Calculated properties

CrRbCl3 in C2/c, #15, neutral H_i defect, 40-atom host supercell by HSE06 (remark: not the ground state) → theoretical widest DOS gap near the Fermi level E_F 2.878 eV, theoretical energy gap between occupied and unoccupied states 2.878 eV, M_tot per cell 31 μB, maximum spin magnetic moment on a single atom 3.716 μB
beta-Ga2Se3 in Cc, Co substituting for Ga (site 2 of 2), 1 in 12 by PET-OMat-S+D3(BJ) (machine-learned potential) → substitution energy E_sub 1.82 eV
La3Pd in Pnma, (100) surface, 7.2 Å film by r²SCAN → DOS near E_F (about ±0.2 eV) 1.226 states/eV per atom
In2Ag2Au3 in C2/m, #12, (100) surface plane, 17.7 Å thick film by PBEsol → ⟨d_NN⟩ 2.818 angstrom, extent of the slab's atomic coordinates along the surface normal 16.56 angstrom, shortest interatomic distance d_min 2.772 angstrom